DFT results

In7Se8V in #8, distant pair / HSE06+D3(BJ) (remark: doubtful: it includes the strain energy of another functional's geometry) / interaction energy of the pair (negative for attraction): -0.068 eV
CCl7NSc5 in #8, middle dopant pair / MS-B86bl (remark: doubtful: it includes the strain energy of another functional's geometry) / interaction energy of the pair (negative for attraction): -0.102 eV